{"formula": "Ca8Ga15AlO32", "sg": "Pm", "xc": "DFT-HSE06", "calculated band gap [eV]": 5.19}